Calculated properties

When rhombohedral CdGe2 in R-3m is calculated with LDA, the V/N is 21 Å³ per atom.

We ran PBEsol+D4 on trigonal NaCsPH in P3m1 (at 2 GPa) and found that its V/N is 23 Å³ per atom.